## CaPt2Zn (R-3m)
DFT-r2SCAN results
field gradient Vzz (Pt): -30.6 ×10²¹ V/m²
field gradient's asymmetry (Pt): 0.37